Simulation summary

Compound; System; Theory; Remark; Minimum recoil kinetic energy needed to escape the surface [eV]; Threshold recoil energy normalized to the frozen-atom removal energy
clean Si(100)-p(2×2) (buckled dimers) + 3.4 HF/nm²; recoil ejection of F from the surface, 1.18 nm² slab at 0 K, outermost F launched along the outward normal, 1 bond to substrate Si; r²SCAN molecular dynamics; this method missed its lab check on differences between elements' cohesive energies; 6.70; 1.16